Computed values

We ran DFT-r2SCAN on a VWAsP(011) slab (Pmn2₁, orthorhombic) and found that its adsorption energy of the undissociated H₂O molecule with the r²SCAN meta-GGA is -1.02 eV.

We ran DFT-r2SCAN on a Fe₂Co₂Al(011̄5) slab (R3̄m, rhombohedral) and found that its adsorption energy of the undissociated H₂O molecule with the r²SCAN meta-GGA is -0.56 eV.